Calculated properties

Sc$_3$FeSn$_3$ (space group C2/m) | r2SCAN meta-GGA | 5p orbital population per Sn atom (occupied states): 3.2 | Sn 5p-band center vs. E$_F$ (occupied states): -2.72 eV
Y6AuSe2S3 (space group C2/m) | r2SCAN meta-GGA | 4d orbital population per Y atom (occupied states): 2.2 | 5d orbital population per Au atom (occupied states): 9.5 | Au 5d-band center vs. E$_F$ (occupied states): -5.40 eV | 4p orbital population per Se atom (occupied states): 4.6 | Se 4p-band center vs. E$_F$ (occupied states): -4.83 eV | 3p orbital population per S atom (occupied states): 4.7
Y$_4$RuSb (space group C2/c) | r2SCAN meta-GGA | 5p orbital population per Sb atom (occupied states): 3.9 | Sb 5p-band center vs. E$_F$ (occupied states): -3.10 eV
Sc5PTe5 (space group C2/m) | r2SCAN+rVV10 | 5p orbital population per Te atom (occupied states): 4.7 | Te 5p-band center vs. E$_F$ (occupied states): -3.60 eV